Task: estimate the HSE06 ΔSCF on r2SCAN geometries result for a Na interstitial neighboring a substitutional Al impurity at the Si site in α-quartz SiO2 (space group P3221) (charge 0, atom: Na with 6 O at 2.16 to 2.65 Å, part of the defect) (remark: such values missed their lab check, which had only other elements).
Answer: core-level Na 1s binding-energy shift (relative to interstitial Na at charge +1) -1.21 eV